Calculated properties

According to HSE06+D3, C2H6N10O2 [P-1] (at 3 GPa) has a theoretical electronic band gap of 4.4 eV.

According to DFT-PBEsol, NiRhMnHf [F-43m, #216] has a formation energy of -0.4 eV/atom.

According to PBEsol0, Cd2K2STeSe [Cm, #8] has a theoretical electronic band gap of 2.8 eV.

At the DFT-HSE06 level, Na3ClI2 [Imm2, #44] shows a theoretical direct gap Eg,dir of 4.628 eV.

At the rev-vdW-DF2 level, LaH2Br [R-3m, #166] shows a volume per atom of 18 Å³ per atom.

At the TM level, Ru5Ir [Cmmm, #65] (-1% biaxial strain in the (001) plane) shows an electronic density of states near the Fermi level (within about 0.2 eV) of 0.987 states/eV per atom.

According to SOGGA, Cu5In4Co [P3m1, #156] (on the lattice of CoAg4Cu5) has a net magnetization of 0.1 Bohr magnetons per atom.

According to r2SCAN+D3(BJ), C4Cl3CoO4Ge [R3, #146] has an average electron effective mass of 2.59 m0.